DFT results

compound; symmetry; system; theory; remark; result
Y6Ge2SbSe3; P-1, no. 2; S replacing Se (site 2 of 2), substitution level 1/12; HSE06 hybrid DFT; -; density of states within about 0.4 eV of the Fermi level 0.187 states/eV per atom
BaAu2Ga2; I4/mmm; Pd substituting for Au, 1 in 10; r2SCAN+SOC; -; density of states within about 0.4 eV of the Fermi level 0.496 states/eV per atom
SrMg8Ir4; I4/mmm, no. 139; -; r2SCAN+SOC; -; density of states within about 0.4 eV of the Fermi level 0.568 states/eV per atom
W2Mo7Pt3; Pm, no. 6; Hf replacing W (site 2 of 2), substitution level 1/4; MGGAC; -; density of states within about 0.4 eV of the Fermi level 0.831 states/eV per atom
YbNi2B2C; I4/mmm; P substituting for C, 1 in 5; HSE06 hybrid DFT; -; density of states within about 0.4 eV of the Fermi level 0.248 states/eV per atom
YRuIrSi2; I-4m2; neutral Y vacancy, 25-atom cell; r2SCAN meta-GGA; -; density of states within about 0.4 eV of the Fermi level 0.377 states/eV per atom
Ba2MgAg3Sn4; P-4m2, no. 115; neutral interstitial N atom, supercell of 30 atoms; r2SCAN meta-GGA; -; density of states within about 0.4 eV of the Fermi level 0.405 states/eV per atom
La2AgCu4Ge3; P-4m2, no. 115; Ga replacing Ge (4-fold site), substitution level 1/12; DFT-LDA; -; density of states within about 0.4 eV of the Fermi level 0.425 states/eV per atom
Mg6CoNiO8; P4/mmm, no. 123; neutral O vacancy defect (next to 6 Mg), supercell of 32 atoms; DFT (PBEsol); doubtful: the moment doesn't fit the electron count, so bands are partly filled on this k-mesh; "density of states within about 0.4 eV of the Fermi level 0.338 states/eV per atom; spin polarisation near the Fermi level -61.77 %; net spin moment of the cell 7.643 μB; largest spin moment on one atom 2.274 μB"
AuAl; Pnma, no. 62; -; PBEsol+D3(BJ); -; density of states within about 0.4 eV of the Fermi level 0.237 states/eV per atom
Cr3Si; Pm-3n; -; OFR2; -; density of states within about 0.4 eV of the Fermi level 0.672 states/eV per atom
Sc3Ir2NiSn3; P31m, no. 157; neutral Sn vacancy defect, supercell of 27 atoms; HSE06 hybrid DFT; -; density of states within about 0.4 eV of the Fermi level 0.314 states/eV per atom
NbTi5O12; C2/m, no. 12; -; DFT (PBEsol); -; density of states within about 0.4 eV of the Fermi level 0.433 states/eV per atom
Zr2N2Te; P63/mmc, no. 194; -; r2SCAN meta-GGA; -; density of states within about 0.4 eV of the Fermi level 0.092 states/eV per atom
LaPt4Al3; C2/m, no. 12; -; r2SCAN meta-GGA; -; density of states within about 0.4 eV of the Fermi level 0.269 states/eV per atom
Hf4NbN4; I4/m, no. 87; -; HSE06 hybrid DFT; -; density of states within about 0.4 eV of the Fermi level 0.250 states/eV per atom